DFT results

Mg2CoSn (P63/mmc) | DFT-PBEsol | elastic constant C33 110.8 GPa | elastic constant C44 48.93 GPa | Poisson's ratio (Hill average) 0.264 | longitudinal speed of sound in a polycrystal 5.154 km/s | transverse speed of sound in a polycrystal 2.918 km/s | elastic Debye temperature 369.7 K
ScZr2Zn3 (P4/mmm, #123), (110) facet, 9.3 Å film | DFT-PBEsol | density of states within about 0.2 eV of the Fermi level 1.023 states/eV per atom
AgCu2AsSe3S (Cm, #8) | LC-ωPBE (remark: doubtful: it includes the strain energy of another functional's geometry) | energy of mixing from AgCu2AsS4 and AgCu2AsSe4 in the I-42m structure 3.002 meV/atom
Ba4AuGa (P4/mmm), La substituting for Ba (next to 5 Ba and 4 Ga), 1 in 16 | PET-MAD-S 1.6 (machine-learned potential) | substitution energy 0.0 eV